DFT results

An O atom (bonded to 2 In, 1 Ga and 1 Zn at 1.87 to 2.27 Å) in amorphous In-Ga-Zn oxide (In:Ga:Zn = 1:3:6) (defect-free, quenched sample 1) was studied in DFT-r2SCAN (remark: such values missed their lab check; a learned potential made the glass), where its C_Q(¹⁷O) equals 5.38 MHz and its asymmetry parameter η of the electric field gradient tensor equals 0.18. An O atom (bonded to 2 In and 1 Ga; 2.76 Å from the defect) at interstitial H (charge -1; as H on metal; nearest metals In at 1.9 Å, In at 2.0 Å, In at 3.2 Å, In at 3.4 Å and In at 3.5 Å) in amorphous In-Ga oxide (In:Ga = 3:1) was studied in LAK on r2SCAN geometries (remark: such values missed their lab check; a learned potential made the glass; usually not the lowest form at this charge), where its C_Q(¹⁷O) equals 5.65 MHz. An O atom (bonded to 2 In and 1 Ga; 2.54 Å from the defect) at interstitial H (charge -1; as H on metal; nearest metals Ga at 1.7 Å, In at 1.9 Å, In at 3.0 Å, Ga at 3.0 Å and In at 3.2 Å) in amorphous indium gallium zinc oxide with an atomic ratio of In:Ga:Zn = 2:1:2 was studied in DFT-r2SCAN (remark: such values missed their lab check; a learned potential made the glass; usually not the lowest form at this charge), where its C_Q(¹⁷O) equals 3.75 MHz and its asymmetry parameter η of the electric field gradient tensor equals 0.66. An O atom (bonded to 3 In and 1 Ga at 2.00 to 2.29 Å) in amorphous indium gallium zinc oxide with an atomic ratio of In:Ga:Zn = 2:1:1 (no defects, quench #6) was studied in LAK on r2SCAN geometries (remark: such values missed their lab check; a learned potential made the glass), where its C_Q(¹⁷O) equals 1.28 MHz. An O atom (bonded to 3 Ga; 2.98 Å from the defect) at an O vacancy (charge +2; the missing O was bonded to 3 Ga; nearest metals Ga at 1.7 Å, Ga at 2.1 Å, Ga at 2.2 Å, Ga at 2.4 Å and Ga at 3.2 Å) in amorphous In-Ga mixed oxide with a molar In-to-Ga ratio of 1:5 was studied in HSE06 on r2SCAN geometries (remark: such values missed their lab check; a learned potential made the glass), where its C_Q(¹⁷O) equals 6.26 MHz. Within DFT-r2SCAN, an O atom (bonded to 2 In and 2 Zn at 1.89 to 2.15 Å) in amorphous In-Zn mixed oxide with a molar In-to-Zn ratio of 1:1 (no defects, quench #4) (remark: such values missed their lab check; a learned potential made the glass) is found to have a C_Q(¹⁷O) of 1.60 MHz and an asymmetry parameter η of the electric field gradient tensor of 0.23. An O atom (bonded to 1 Ga and 2 Zn; 2.70 Å from the defect) at an O vacancy (charge +2; the missing O was bonded to 1 In, 1 Ga and 1 Zn; nearest metals Zn at 2.0 Å, In at 2.3 Å, Ga at 2.5 Å, Zn at 3.1 Å and In at 3.3 Å) in a-InGaZnO4 obtained at a quenching rate of 270 K ps⁻¹ was studied in LAK on r2SCAN geometries (remark: such values missed their lab check; a learned potential made the glass), where its C_Q(¹⁷O) equals 5.34 MHz. An O atom (bonded to 2 Ga and 1 Zn; 3.86 Å from the defect) at an O vacancy holding one H (charge -1; as H on metal; the missing O was bonded to 1 In and 2 Ga; nearest metals Ga at 1.5 Å, Ga at 1.7 Å, In at 2.7 Å, Zn at 3.1 Å and In at 3.5 Å) in amorphous indium gallium zinc oxide with an atomic ratio of In:Ga:Zn = 1:3:2 was studied in DFT-r2SCAN (remark: such values missed their lab check; a learned potential made the glass; metals trap two of the electrons, and in HSE06 such forms are almost never as stable as charge +1), where its C_Q(¹⁷O) equals 5.11 MHz and its asymmetry parameter η of the electric field gradient tensor equals 0.49.